Computed values

[transition-state theory on rev-vdW-DF2//r²SCAN+rVV10 (no better than guessing on published processes)] bare Ru(0001) surface relative to amorphous SiO₂ with 4.1 OH nm⁻², initial uptake of tricarbonyl(trimethylenemethane)ruthenium after the inhibitor 3-hexyne (100 Pa; a layer with a one-molecule gap in each cell wherever it stays), gas-phase precursor at a pressure of 10 Pa (remark: this method missed its lab check on sticking probabilities; first steps on ideal surfaces, not a film's selectivity; one patch of a glass that a learned potential made; the reference surface relaxed to a lower form; the slab has a lower form; this approach missed its lab check on selectivity; uptake on Ru(0001) is rough): log10 of the uptake rate ratio of Ru(0001) to SiO₂ at 150 °C = -6.9